{"compound": "MnFe6Al5", "space_group": "Cmmm, No. 65", "method": "r2SCAN", "DOS at the Fermi level [per eV per atom]": 0.62}
{"compound": "ScNb2Al4", "space_group": "I4/mmm, No. 139", "method": "r2SCAN", "DOS at the Fermi level [per eV per atom]": 0.36}
{"compound": "Ca4InGa", "space_group": "C2/c, No. 15", "method": "r2SCAN", "DOS at the Fermi level [per eV per atom]": 0.50}
{"compound": "YRhAl", "space_group": "Pnma, No. 62", "method": "r2SCAN", "DOS at the Fermi level [per eV per atom]": 0.55}
{"compound": "Ta2CoNi6", "space_group": "C2/m", "method": "r2SCAN", "DOS at the Fermi level [per eV per atom]": 0.72}
{"compound": "Cs2KPa2O7", "space_group": "I4/mmm, No. 139", "method": "r2SCAN", "DOS at the Fermi level [per eV per atom]": 0.43}
{"compound": "LaMgAl", "space_group": "Imma, No. 74", "method": "r2SCAN", "DOS at the Fermi level [per eV per atom]": 0.48}
{"compound": "CaCo2Ga", "space_group": "Pmma", "method": "r2SCAN", "DOS at the Fermi level [per eV per atom]": 0.47}
{"compound": "Hf4CoPd", "space_group": "P4/mcc, No. 124", "method": "r2SCAN", "DOS at the Fermi level [per eV per atom]": 0.93}
{"compound": "Ir6Zn5Sn", "space_group": "Immm", "method": "r2SCAN", "DOS at the Fermi level [per eV per atom]": 0.28}
{"compound": "GaSnGe2", "space_group": "I-42d, No. 122", "method": "r2SCAN", "DOS at the Fermi level [per eV per atom]": 0.48}
{"compound": "La7PS5", "space_group": "Cmcm, No. 63", "method": "r2SCAN+rVV10", "DOS at the Fermi level [per eV per atom]": 0.48}
{"compound": "NbVSe4", "space_group": "P2/m, No. 10", "method": "r2SCAN+rVV10", "DOS at the Fermi level [per eV per atom]": 0.25}
{"compound": "Mn2Ni5Ge", "space_group": "Pbam, No. 55", "method": "r2SCAN", "DOS at the Fermi level [per eV per atom]": 0.37}
{"compound": "Hf3Pt2Si3", "space_group": "Cmcm, No. 63", "method": "r2SCAN", "DOS at the Fermi level [per eV per atom]": 0.34}
{"compound": "FrGaGe", "space_group": "P-6m2, No. 187", "method": "r2SCAN", "DOS at the Fermi level [per eV per atom]": 0.016}